We ran DFT (r2SCAN) on ScRu6Ga5 (Cmmm) and found that its 4p-projected electron count per Ga site in the occupied bands is 2.1 and its band center ε_4p − E_F of occupied Ga states is -3.62 eV. When CeTiO3Br (No. 12) is calculated with r2SCAN+U, the 5d-projected electron count per Ce site in the occupied bands is 1.2, the centroid of the occupied Ce 5d PDOS (E_VBM = 0) is -4.76 eV, the 4f-projected electron count per Ce site in the occupied bands is 1.2, the centroid of the occupied Ce 4f PDOS (E_VBM = 0) is -0.38 eV, the 3d-projected electron count per Ti site in the occupied bands is 1.9 and the centroid of the occupied Ti 3d PDOS (E_VBM = 0) is -5.38 eV. We ran DFT (r2SCAN) on V2MoCr3 (Cmmm) and found that its 3d-projected electron count per V site in the occupied bands is 3.9, its band center ε_3d − E_F of occupied V states is -1.56 eV, its 4d-projected electron count per Mo site in the occupied bands is 5.3, its band center ε_4d − E_F of occupied Mo states is -2.59 eV, its 3d-projected electron count per Cr site in the occupied bands is 5.2 and its band center ε_3d − E_F of occupied Cr states is -1.71 eV. We ran DFT (r2SCAN) on cesium lead fluorocarbonate (CsPb(CO3)F) (No. 187) and found that its 2p-projected electron count per C site in the occupied bands is 1.4, its centroid of the occupied C 2p PDOS (E_VBM = 0) is -5.84 eV, its 2p-projected electron count per O site in the occupied bands is 4.8, its centroid of the occupied O 2p PDOS (E_VBM = 0) is -3.17 eV, its 2p-projected electron count per F site in the occupied bands is 5.7 and its centroid of the occupied F 2p PDOS (E_VBM = 0) is -2.98 eV. When LaCu4Ga (Cmmm) is calculated with DFT (r2SCAN), the 5d-projected electron count per La site in the occupied bands is 2.5, the band center ε_5d − E_F of occupied La states is -2.46 eV, the 4f-projected electron count per La site in the occupied bands is 0.2, the band center ε_4f − E_F of occupied La states is -2.27 eV, the 3d-projected electron count per Cu site in the occupied bands is 9.7 and the band center ε_3d − E_F of occupied Cu states is -3.12 eV. We ran DFT (r2SCAN) on LaVN3 (P1) and found that its 5d-projected electron count per La site in the occupied bands is 1.3, its centroid of the occupied La 5d PDOS (E_VBM = 0) is -2.90 eV, its 4f-projected electron count per La site in the occupied bands is 0.2, its centroid of the occupied La 4f PDOS (E_VBM = 0) is -1.88 eV, its 3d-projected electron count per V site in the occupied bands is 3.3 and its centroid of the occupied V 3d PDOS (E_VBM = 0) is -3.17 eV. When NaTlGaI3 (No. 11) is calculated with r2SCAN+rVV10, the 6s-projected electron count per Tl site in the occupied bands is 1.9, the centroid of the occupied Tl 6s PDOS (E_VBM = 0) is -4.81 eV, the 6p-projected electron count per Tl site in the occupied bands is 1.0, the 4s-projected electron count per Ga site in the occupied bands is 1.5, the centroid of the occupied Ga 4s PDOS (E_VBM = 0) is -4.75 eV and the 4p-projected electron count per Ga site in the occupied bands is 1.5. When C11H10Br2O3 (No. 4) is calculated with r2SCAN+rVV10, the 4p-projected electron count per Br site in the occupied bands is 4.9 and the centroid of the occupied Br 4p PDOS (E_VBM = 0) is -2.69 eV. When CaLa2MoO6 (No. 14) is calculated with r2SCAN+U, the 2p-projected electron count per O site in the occupied bands is 4.9 and the centroid of the occupied O 2p PDOS (E_VBM = 0) is -3.31 eV. When LaCoSb3 (Pbcm) is calculated with DFT (r2SCAN), the 5s-projected electron count per Sb site in the occupied bands is 1.6, the band center ε_5s − E_F of occupied Sb states is -9.42 eV, the 5p-projected electron count per Sb site in the occupied bands is 3.4 and the band center ε_5p − E_F of occupied Sb states is -3.02 eV. We ran DFT (r2SCAN) on HfFe2Si2 (No. 139) and found that its 5d-projected electron count per Hf site in the occupied bands is 3.3, its band center ε_5d − E_F of occupied Hf states is -3.06 eV, its 3d-projected electron count per Fe site in the occupied bands is 6.8, its band center ε_3d − E_F of occupied Fe states is -3.07 eV, its 3p-projected electron count per Si site in the occupied bands is 3.1 and its band center ε_3p − E_F of occupied Si states is -4.38 eV. We ran DFT (r2SCAN) on Ni4Sb (No. 74) and found that its 3d-projected electron count per Ni site in the occupied bands is 8.9, its band center ε_3d − E_F of occupied Ni states is -2.05 eV, its 5s-projected electron count per Sb site in the occupied bands is 1.6, its band center ε_5s − E_F of occupied Sb states is -11.02 eV, its 5p-projected electron count per Sb site in the occupied bands is 3.6 and its band center ε_5p − E_F of occupied Sb states is -5.34 eV. We ran DFT (r2SCAN) on MnAuAl (No. 123) and found that its 3d-projected electron count per Mn site in the occupied bands is 5.7, its band center ε_3d − E_F of occupied Mn states is -3.05 eV, its 5d-projected electron count per Au site in the occupied bands is 9.6, its band center ε_5d − E_F of occupied Au states is -5.66 eV, its 3p-projected electron count per Al site in the occupied bands is 2.5 and its band center ε_3p − E_F of occupied Al states is -4.43 eV. When ScTi2O5 (No. 9) is calculated with r2SCAN+U, the 3d-projected electron count per Sc site in the occupied bands is 1.2, the centroid of the occupied Sc 3d PDOS (E_VBM = 0) is -5.49 eV, the 3d-projected electron count per Ti site in the occupied bands is 2.0, the centroid of the occupied Ti 3d PDOS (E_VBM = 0) is -4.73 eV, the 2p-projected electron count per O site in the occupied bands is 5.0 and the centroid of the occupied O 2p PDOS (E_VBM = 0) is -5.04 eV. We ran r2SCAN+rVV10 on La4PdSe2S (No. 10) and found that its 5d-projected electron count per La site in the occupied bands is 2.1, its band center ε_5d − E_F of occupied La states is -2.75 eV, its 4f-projected electron count per La site in the occupied bands is 0.2, its band center ε_4f − E_F of occupied La states is -2.65 eV, its 4d-projected electron count per Pd site in the occupied bands is 9.2 and its band center ε_4d − E_F of occupied Pd states is -3.52 eV. We ran r2SCAN+rVV10 on Rb2Ag2BaCl6 (No. 12) and found that its 4p-projected electron count per Rb site in the occupied bands is 6.0, its centroid of the occupied Rb 4p PDOS (E_VBM = 0) is -9.46 eV, its 4d-projected electron count per Ag site in the occupied bands is 9.9, its centroid of the occupied Ag 4d PDOS (E_VBM = 0) is -1.89 eV, its 5p-projected electron count per Ba site in the occupied bands is 6.0 and its centroid of the occupied Ba 5p PDOS (E_VBM = 0) is -11.29 eV. When Pb2SnF8 (C2/m) is calculated with DFT (r2SCAN), the 6s-projected electron count per Pb site in the occupied bands is 1.9, the centroid of the occupied Pb 6s PDOS (E_VBM = 0) is -4.03 eV, the 6p-projected electron count per Pb site in the occupied bands is 0.6, the centroid of the occupied Pb 6p PDOS (E_VBM = 0) is -3.18 eV, the 5s-projected electron count per Sn site in the occupied bands is 0.5 and the centroid of the occupied Sn 5s PDOS (E_VBM = 0) is -6.87 eV. When strontium chlorate (Sr(ClO3)2) (No. 43) is calculated with DFT (r2SCAN), the 3p-projected electron count per Cl site in the occupied bands is 2.4, the centroid of the occupied Cl 3p PDOS (E_VBM = 0) is -6.67 eV, the 2p-projected electron count per O site in the occupied bands is 4.8 and the centroid of the occupied O 2p PDOS (E_VBM = 0) is -2.68 eV. We ran DFT (r2SCAN) on WFe5Pt6 (Cmmm) and found that its 5d-projected electron count per W site in the occupied bands is 4.9, its band center ε_5d − E_F of occupied W states is -3.71 eV, its 3d-projected electron count per Fe site in the occupied bands is 6.6, its band center ε_3d − E_F of occupied Fe states is -3.28 eV, its 5d-projected electron count per Pt site in the occupied bands is 9.0 and its band center ε_5d − E_F of occupied Pt states is -4.13 eV. We ran DFT (r2SCAN) on CeCoGe2 (Cmcm) and found that its 5d-projected electron count per Ce site in the occupied bands is 2.3, its band center ε_5d − E_F of occupied Ce states is -2.71 eV, its 4f-projected electron count per Ce site in the occupied bands is 1.1, its band center ε_4f − E_F of occupied Ce states is -0.43 eV, its 3d-projected electron count per Co site in the occupied bands is 7.9 and its band center ε_3d − E_F of occupied Co states is -1.71 eV. When Ta2Pd9Sn (No. 123) is calculated with DFT (r2SCAN), the 5p-projected electron count per Sn site in the occupied bands is 2.7 and the band center ε_5p − E_F of occupied Sn states is -3.95 eV. We ran r2SCAN+rVV10 on C11H10Cl2N2O9 (P21212) and found that its 2p-projected electron count per C site in the occupied bands is 2.7, its centroid of the occupied C 2p PDOS (E_VBM = 0) is -4.80 eV, its 1s-projected electron count per H site in the occupied bands is 0.6, its centroid of the occupied H 1s PDOS (E_VBM = 0) is -5.99 eV, its 2p-projected electron count per O site in the occupied bands is 4.7 and its centroid of the occupied O 2p PDOS (E_VBM = 0) is -2.67 eV. We ran DFT (r2SCAN) on LaRh3GeB (No. 63) and found that its 5d-projected electron count per La site in the occupied bands is 1.9, its band center ε_5d − E_F of occupied La states is -2.69 eV, its 4f-projected electron count per La site in the occupied bands is 0.2, its band center ε_4f − E_F of occupied La states is -1.78 eV, its 4d-projected electron count per Rh site in the occupied bands is 8.3 and its band center ε_4d − E_F of occupied Rh states is -2.85 eV. We ran DFT (r2SCAN) on YRuGa2 (No. 62) and found that its 4d-projected electron count per Y site in the occupied bands is 2.0, its band center ε_4d − E_F of occupied Y states is -2.58 eV, its 4d-projected electron count per Ru site in the occupied bands is 7.5, its band center ε_4d − E_F of occupied Ru states is -2.34 eV, its 4s-projected electron count per Ga site in the occupied bands is 1.0 and its band center ε_4s − E_F of occupied Ga states is -7.11 eV.